compound; symmetry; case; method; remark; axial ¹⁸³W hyperfine coupling b (A∥ = a + 2b) [MHz]
InGaZnO4; P2/m; W on In's site next to interstitial F, Ga and Zn ordered in rows, charge +1, spin 1/2, on the In site with 6 O at a mean 2.19 Å, about Cs symmetry, nucleus: W with 6 O at 1.74 to 2.08 Å, part of the defect and with the most spin; PBEsol on HSE06 geometries; "transition-metal guests' couplings missed their lab check; sensitive to the k-mesh; the orbital term is left out, and may be large; the isotropic part lacks core polarization"; -29.5
m-hafnium oxide; -; tungsten–calcium complex (W(Hf)–Ca(Hf)), charge -1, spin 1/2, about C1 symmetry, nucleus: W with 7 O at 1.90 to 2.22 Å, part of the defect and with the most spin; DD-PBE0 on HSE06 geometries; "transition-metal guests' couplings missed their lab check; the orbital term is left out, and may be large; the isotropic part lacks core polarization"; 36.0